| Compound | Space group | Case | Theory | Remark | E_surf [J/m²] |
|---|---|---|---|---|---|
| Zn8Cd15Mg8PbO32 | C2/m, No. 12 | (110) slab | r2SCAN meta-GGA | - | 0.7 |
| SnBaO2 | P21/c, No. 14 | (010) slab | r2SCAN meta-GGA | - | 0.2 |
| cubic zirconium oxysulfide | - | (110) slab | r2SCAN meta-GGA | - | 0.9 |
| BeZnS2 | F-43m, No. 216 | (210) slab | r2SCAN meta-GGA | - | 0.9 |
| SnGa2ZnN4 | Cmc21, No. 36 | (100) slab | r2SCAN meta-GGA | - | 1.5 |
| In3P6N13 | R3m, No. 160 | (01-12) slab | r2SCAN meta-GGA | may be polar | 1.8 |
| AlRu6Ti3Si2 | Immm, No. 71 | (132) slab | r2SCAN meta-GGA | - | 2.6 |
| Ru2V2Ti | I4/mmm, No. 139 | (001) slab | r2SCAN meta-GGA | - | 3.0 |
| Al2MgLi | I4/mmm, No. 139 | (112) slab | r2SCAN meta-GGA | - | 0.7 |
| Co4MnGe6 | I-42m, No. 121 | (310) slab | r2SCAN meta-GGA | - | 1.4 |
| AgZnAsO4 | P63 | (0001) surface | r2SCAN meta-GGA | may be polar | 0.6 |
| Cu3RbTe2 | P-3m1, No. 164 | (01-13) slab | r2SCAN meta-GGA | - | 0.2 |
| Al3CoO6 | R3, No. 146 | (01-12) slab, without spin polarization | r2SCAN+U | - | 1.9 |
| vanadium diboride (VB2) | R-3m, No. 166 | (10-17) slab | r2SCAN meta-GGA | - | 3.1 |
| Os10Ta3Zr2Sc5 | R3m, No. 160 | (01-18) slab | r2SCAN meta-GGA | - | 3.0 |
| HgAg2GeTe4 | I-4, No. 82 | (213) slab | r2SCAN+rVV10 | may be polar | 0.4 |
| Ta3C | P63/mmc, No. 194 | (10-12) slab | r2SCAN meta-GGA | - | 2.6 |
| Bi6EuGe5Te15 | P31m, No. 157 | (2-1-13) slab | r2SCAN+rVV10 | - | 0.4 |
| Rh6Pb4O19 | I23, No. 197 | (100) slab | r2SCAN meta-GGA | - | 0.7 |
| Rh3SbTe2 | Cmcm, No. 63 | (100) slab | r2SCAN+rVV10 | - | 0.7 |
| Ga4CuLi2 | P4/mmm, No. 123 | (112) slab | r2SCAN meta-GGA | - | 0.7 |
| Ac3GeS2 | I4/mmm, No. 139 | (001) slab | r2SCAN meta-GGA | - | 0.5 |
| Be4PoTe3 | P-43m | (210) surface | r2SCAN+rVV10 | - | 0.9 |
| PtGaSi | P4/nmm | (100) surface | r2SCAN meta-GGA | - | 1.2 |
| AlInOTe2 | Cm, No. 8 | (201) slab | r2SCAN+rVV10 | - | 0.4 |
| Cd3Se2S | Cc, No. 9 | (010) slab | r2SCAN+rVV10 | - | 0.5 |
| ordered InSe0.75S0.25 | P63mc, No. 186 | (0001) slab | r2SCAN+rVV10 | - | 0.1 |
| RuTiLa2O6 | P21/c, No. 14 | (112) slab | r2SCAN meta-GGA | - | 1.4 |
| Ti5N6 | Cmmm | (001) surface | r2SCAN meta-GGA | - | 0.5 |
| AuAgSe | C2/m, No. 12 | (11-1) slab | r2SCAN meta-GGA | perhaps lowered by a distortion | 0.4 |
| NiPd5 | P4/nmm | (001) surface | r2SCAN meta-GGA | - | 1.7 |
| WReCo2P2 | Pmn21 | (120) surface | r2SCAN meta-GGA | - | 1.9 |